Computed values

Calculations on WS3 (Pm-3m) (+2.4% biaxial strain in the (111) plane) with rev-vdW-DF2 yield a mean in-plane stress, positive in tension of 2.622 GPa. With DFT-PBEsol, we obtain for Cu3In2AlO6 (C2/m, #12) ((001) in-plane biaxial strain of +3%, no out-of-plane cell relaxation) a mean in-plane stress, positive in tension of 10.07 GPa. With DFT-PBE, we obtain for InF3 (Pm-3m, #221) ((110) in-plane biaxial strain of -3%, no out-of-plane cell relaxation) a mean in-plane stress, positive in tension of -6.754 GPa. With rev-vdW-DF2, we obtain for h-BN ((0001) in-plane biaxial strain of +2%, no out-of-plane cell relaxation) a mean in-plane stress, positive in tension of 19.66 GPa. With DFT-PBE, we obtain for thortveitite-type Lu2Si2O7 ((001) in-plane biaxial strain of +3%, no out-of-plane cell relaxation) a mean in-plane stress, positive in tension of 9.157 GPa. Calculations on ordered Hf0.5Ti0.5O2 (Pmmm, #47) (-2% isotropic strain within the (001) plane) with DFT-r2SCAN yield a mean in-plane stress, positive in tension of -13.59 GPa. With DFT-PBEsol, we obtain for rutile WO2 (P42/mnm, #136) (+2.4% isotropic strain within the (001) plane) a mean in-plane stress, positive in tension of 15.82 GPa. Calculations on Ge3N4 (I-43d, #220) (-1.5% isotropic strain within the (110) plane) with DFT-PBE yield a mean in-plane stress, positive in tension of -6.066 GPa. Calculations on arsenopyrite (FeAsS) (-2% isotropic strain within the (100) plane) with DFT-PBEsol yield a mean in-plane stress, positive in tension of -9.613 GPa. With DFT-PBEsol, we obtain for Hf3ZrO8 (Pmm2) (+3% biaxial strain in the (010) plane) a mean in-plane stress, positive in tension of 7.081 GPa. With DFT-PBEsol, we obtain for Ge2HfN4 (Pm, #6) (+1.5% isotropic strain within the (010) plane) a mean in-plane stress, positive in tension of 4.631 GPa. Calculations on Ga8P7As (F-43m) (+2.25% biaxial strain in the (111) plane) with DFT-PBE (remark: doubtful) yield a mean in-plane stress, positive in tension of 3.731 GPa.